Computed values

DFT-r2SCAN gives B2Dy3Ni13 (#191) a density of 9.43 g/cm³, an energy above competing phases of 3 meV/atom and a states at Fermi level of 0.51 per eV per atom.
DFT-r2SCAN predicts that F48Hf7Mg8Pb (#225) has a density of 4.23 g/cm³, an energy above competing phases of 4 meV/atom and a cohesive energy of 5.45 eV/atom.
DFT-r2SCAN gives In3O2Ti9 (#12) a density of 6.12 g/cm³, an energy above competing phases of 38 meV/atom, a cohesive energy of 4.90 eV/atom and a states at Fermi level of 0.45 per eV per atom.
DFT-r2SCAN predicts that Na2Pb2Se2Te (#166) has a density of 6.00 g/cm³, an energy above competing phases of 23 meV/atom and a cohesive energy of 3.02 eV/atom.
r2SCAN+rVV10 gives CsScO2 (P63/mmc) a density of 5.47 g/cm³, an energy above competing phases of 77 meV/atom and a cohesive energy of 5.56 eV/atom.
DFT-r2SCAN gives LaSm2Co (Pnma) a density of 7.38 g/cm³ and a states at Fermi level of 0.73 per eV per atom.
DFT (LDA) predicts that SSeTa4 (#129) has a density of 13.57 g/cm³, an energy above competing phases of 18 meV/atom and a states at Fermi level of 0.60 per eV per atom.
r2SCAN+rVV10 gives LiMnO4 (C2/m) a density of 2.78 g/cm³, an energy above competing phases of 200 meV/atom and a cohesive energy of 4.22 eV/atom.
r2SCAN+rVV10 predicts that CdHg2MgSe4 (#121) has a density of 6.32 g/cm³, an energy above competing phases of 28 meV/atom and a cohesive energy of 2.58 eV/atom.
DFT-r2SCAN predicts that BaLa2O7Tl2 (#136) has a density of 7.91 g/cm³, an energy above competing phases of 47 meV/atom and a cohesive energy of 5.14 eV/atom.
DFT-r2SCAN predicts that Ti3GaAlC2 (P3m1) has a density of 4.60 g/cm³, an energy above competing phases of 73 meV/atom, a cohesive energy of 5.83 eV/atom and a states at Fermi level of 0.38 per eV per atom.
DFT-r2SCAN predicts that Ba2Ca2MgSi2N6 (C2/c) has a density of 4.34 g/cm³ and a cohesive energy of 4.91 eV/atom.
DFT-r2SCAN predicts that Mo2ZnB2 (P4/mbm) has a density of 8.53 g/cm³, a cohesive energy of 5.24 eV/atom and a states at Fermi level of 0.659 per eV per atom.
DFT-r2SCAN gives Ca2Cu2Ni (#71) a density of 4.62 g/cm³, an energy above competing phases of 28 meV/atom, a cohesive energy of 3.41 eV/atom and a states at Fermi level of 0.51 per eV per atom.
In the lab, GeTi (orthorhombic, Pmm2) shows a density of 5.86 g/cm³. DFT-r2SCAN predicts that GeTi (#63) has a density of 6.26 g/cm³, an energy above competing phases of 39 meV/atom, a cohesive energy of 4.90 eV/atom and a states at Fermi level of 0.45 per eV per atom.
r2SCAN+rVV10 gives Li6MgTe4 (#63) a density of 3.47 g/cm³, an energy above competing phases of 25 meV/atom and a cohesive energy of 3.09 eV/atom.
DFT-r2SCAN predicts that Mo3Pd25In4 (Fm-3m) has a density of 11.42 g/cm³, an energy above competing phases of 40 meV/atom, a cohesive energy of 4.29 eV/atom and a states at Fermi level of 0.67 per eV per atom.
Experimentally, LiInSe2 (orthorhombic, Pna21) has a density of 4.47 g/cm³. r2SCAN+rVV10 gives LiInSe2 (P-4m2) a density of 4.52 g/cm³, an energy above competing phases of -51 meV/atom and a cohesive energy of 3.44 eV/atom.
r2SCAN+rVV10 predicts that K5Pd7Sc5Te19 (#156) has a density of 6.00 g/cm³, an energy above competing phases of 29 meV/atom, a cohesive energy of 3.86 eV/atom and a states at Fermi level of 0.24 per eV per atom.
DFT-r2SCAN gives Tl2Si2O7 (C2/m) a density of 6.80 g/cm³, an energy above competing phases of 17 meV/atom and a cohesive energy of 5.02 eV/atom.
rev-vdW-DF2 gives GeC11F24 (P1) (no spin) a density of 2.20 g/cm³.
DFT-r2SCAN predicts that Pd3AuN (Pm-3m) has a density of 12.50 g/cm³, an energy above competing phases of 184 meV/atom, a cohesive energy of 3.97 eV/atom and a states at Fermi level of 0.68 per eV per atom.
r2SCAN+rVV10 predicts that In4Mg3Se9 (#5) has a density of 4.62 g/cm³, an energy above competing phases of 27 meV/atom and a cohesive energy of 3.48 eV/atom.
DFT-r2SCAN predicts that Ba2N3ScZr2 (#129) has a density of 4.18 g/cm³, an energy above competing phases of 209 meV/atom, a cohesive energy of 5.56 eV/atom and a states at Fermi level of 0.49 per eV per atom.
As measured, RuO4 (orthorhombic) has a density of 3.29 g/cm³ (294 K). DFT-PBEsol predicts that ruthenium tetraoxide (#217) has a density of 2.79 g/cm³ and an energy above competing phases of 45 meV/atom.
DFT-r2SCAN predicts that CrB-type CoY has a density of 5.87 g/cm³, an energy above competing phases of 17 meV/atom, a cohesive energy of 4.52 eV/atom and a states at Fermi level of 0.26 per eV per atom.
DFT-r2SCAN gives Ga4LiRh8Sc3 (#221) a density of 9.04 g/cm³, an energy above competing phases of -9 meV/atom, a cohesive energy of 5.22 eV/atom and a states at Fermi level of 0.25 per eV per atom.
DFT-r2SCAN gives Sc4Pt3Sb4 (P-4m2) a density of 8.40 g/cm³, a cohesive energy of 5.16 eV/atom and a states at Fermi level of 0.136 per eV per atom.
r2SCAN+rVV10 predicts that AsKS2Sc2 (#164) has a density of 3.38 g/cm³, an energy above competing phases of 6 meV/atom, a cohesive energy of 5.00 eV/atom and a states at Fermi level of 0.03 per eV per atom.
r2SCAN+rVV10 predicts that InSc2Te4Tl (#166) has a density of 6.23 g/cm³, an energy above competing phases of 11 meV/atom, a cohesive energy of 3.96 eV/atom and a states at Fermi level of 0.07 per eV per atom.
DFT-r2SCAN gives Ir8Lu5Sc5Si20 (#38) a density of 8.33 g/cm³, an energy above competing phases of 19 meV/atom, a cohesive energy of 5.94 eV/atom and a states at Fermi level of 0.36 per eV per atom.
DFT-r2SCAN gives α-silver orthovanadate a density of 6.30 g/cm³, an energy above competing phases of -49 meV/atom and a cohesive energy of 4.34 eV/atom.